scheelite-type NaO4I(001) surface (I41/a, No. 88), 14.7 Å film by GGA-PBEsol => γ_surf 0.2 J m⁻²
Ge7Si (Pmm2), under +3% of biaxial strain in the (100) plane ({110} on the underlying cubic axes) by PBE+rVV10L => calculated energy separation between the highest filled and lowest empty states 0.000 eV
HgBa (Pm-3m, No. 221), neutral V_Ba, 32-atom cell, Ba-rich by SevenNet-0 (machine-learned potential) => formation energy 1.2 eV
Ge7Si5 (C2, No. 5) by PET-OMat-S (machine-learned potential) => polycrystalline shear modulus in the Voigt-Reuss-Hill approximation 51.55 GPa, Hill Young's modulus E_H 124.2 GPa, Poisson's ratio (Voigt–Reuss–Hill average) 0.204, H_V (empirical estimate) 7.784 GPa
CsKAgSbCl6 (F-43m) by PET-MAD-S 1.6+D3(BJ) (machine-learned potential) => ω_max(Γ) of the simulation cell 282.9 cm⁻¹
WMoS6 (P4cc, No. 103) by HSE06@PBE => calculated E_gap 1.5 eV
GaAl5N6(10-10) surface (P31m, No. 157), 14.1 Å film by DFT-LDA => electron affinity (EA) 3.1 eV
Sr2ZrTiO6 (I4/m), (100) surface, 11.1 Å film by HSE06+D3(BJ) => calculated E_g (direct) 4.712 eV
Nb2CN (P3m1) by PET-MAD-S 1.6 (machine-learned potential) => formation enthalpy -0.5 eV/atom
FeNi(100) surface (C2/m, No. 12), 12.3 Å film by GGA-PBE => average distance from each atom to its closest neighbor 2.456 angstrom, geometric slab thickness excluding atomic radii 10.20 angstrom, shortest interatomic distance 2.445 angstrom
Ge2BiSbTe2Se3 (Cm, No. 8) by GGA-PBEsol => mass density 6.403 g/cm^3, average distance from each atom to its closest neighbor 2.710 angstrom, unit cell dimension a 13.06 angstrom, b-axis lattice constant 5.762 angstrom, cell length c 9.303 angstrom, conventional-cell β 134.2 degrees
Sn2TiHfS8 (C2/m, No. 12) by r²SCAN => calculated E_gap 0.5 eV
Na2CoGaO4 (C2/m), (010) surface, 4.4 Å film by GGA-PBEsol => γ_surf 1.5 J m⁻²
Ti2CN(11-20) surface (R-3m, No. 166), 4.5 Å film by GGA-PBE => average distance from each atom to its closest neighbor 2.089 angstrom, geometric slab thickness excluding atomic radii 3.160 angstrom, shortest interatomic distance 2.047 angstrom
nickel monosilicide (NiSi), film, in (100) orientation,, about 10 Å thick by revPBE => electronic DOS in a window of about ±0.2 eV centered on the Fermi energy 0.409 states/eV per atom
δ-Ni2Al3(10-10) surface (P-3m1, No. 164), 7.0 Å film by GGA-PBE (remark: doubtful: the k-mesh, or the interpolation on it, may be too coarse) => electronic DOS in a window of about ±0.2 eV centered on the Fermi energy 0.394 states/eV per atom
Sn2Pb6Se3Te5 (Amm2, No. 38) by AM05 => average volume per atom 32 Å^3/atom
Sc3InN4 (Pmm2, No. 25) by r²SCAN => calculated widest band gap in the vicinity of the Fermi level 1.776 eV, calculated energy separation between the highest filled and lowest empty states 1.776 eV
SnGe2N4 (P21/m, No. 11), neutral V_Ge (site 1 of 2), 28-atom cell, from the pure elements by DFT-LDA (remark: doubtful: it includes the strain energy of another functional's geometry) => formation energy 9.9 eV
body-centered cubic strontium(110) surface, 16.5 Å film by PW91 (remark: doubtful: it includes the strain energy of another functional's geometry) => γ_surf 0.4 J m⁻²
AlGa4PAs4 (I-4m2, No. 119) by GGA-PBEsol => hole effective mass m_h* harmonically averaged over directions 0.134 mₑ, polycrystalline shear modulus in the Voigt-Reuss-Hill approximation 44.08 GPa, Hill Young's modulus E_H 110.1 GPa, C11 140.3 GPa, C12 26.27 GPa
InTa4Te4Se4(001) surface (F-43m, No. 216), 11.0 Å film by PET-OMAD-S (machine-learned potential) => γ_surf 0.3 J m⁻²
chalcopyrite AISe(110) surface, 6.4 Å film by PBEsol+D3(BJ)-ATM => γ_surf 0.5 J m⁻²
Sn2GeSe6 (P-31m, No. 162), two-dimensional (2D) nanosheet, 1 layer by HSE06@PBE => calculated E_gap 1.1 eV
yttrium trichloride (YCl3) (C2/m, No. 12), two-dimensional (2D) nanosheet, 1 layer by vdW-DF-cx => hole effective mass m_h* harmonically averaged over directions 2.781 mₑ
InSb3Te6 (Cm, No. 8), two-dimensional (2D) nanosheet, 2 layers by DFT-LDA => cleavage energy 0.4 J m⁻²
α-quartz germanium oxide(0001) surface, 11.5 Å film by PBE+D3(BJ) => ionization potential 8.3 eV
Al2GaScN4 (P3m1, No. 156), neutral V_N (next to 3 Ga and 1 Sc), 32-atom cell, from the pure elements by MACE-MPA-0 (machine-learned potential) => formation energy 2.7 eV
Hf3ZrO8 (Amm2), Sc substituting for Hf (site 1 of 2), 1 in 6 by PET-OMat-S (machine-learned potential) => energy of substitution 2.8 eV
In3P2As (Imm2), (100) surface, 8.3 Å film by revPBE => ionization potential 5.0 eV
AlBN2 (R3m), (11-20) surface, 4.3 Å film by DFT-LDA => electron affinity (EA) 4.2 eV
Hf6O (P-31c, No. 163) by SevenNet-0 (machine-learned potential) => polycrystalline shear modulus in the Voigt-Reuss-Hill approximation 20.55 GPa, Hill Young's modulus E_H 57.15 GPa, C11 107.8 GPa, C12 82.00 GPa, C13 65.28 GPa, C33 142.6 GPa